DFT results

According to r²SCAN, NiCu3Ru5 [Imm2] ((001)-plane biaxial strain: -0.5%) has a distance from ruthenium to the furthest atom in its first coordination sphere of 2.695 Å and an ε_⊥ (normal to the (001) plane) of 0.460 %.